Simulation summary

* dissociation of adsorbed N₂O into NO* and N* on Ru(0001) bearing 1.3 2,3-dimethyl-1,3-butadiene per nm², 1.59 nm² cell, dmbd: 2,3-dimethylbutadiene: RPBE//rev-vdW-DF2 (remark: the clean surface's value is doubtful; the clean surface's cell may differ in width) TS energy shift, covered minus clean surface, gas-referenced -0.06 eV
* the reaction Si3H8* → SiH3SiH2* + SiH3* on Si-terminated IrSi(011) (axes b < a < c) precovered with 7.6 Si per nm², 1.57 nm² cell: RPBE//rev-vdW-DF2 (remark: it binds differently on the clean surface; the clean surface's value is doubtful) TS energy shift, covered minus clean surface, gas-referenced 0.37 eV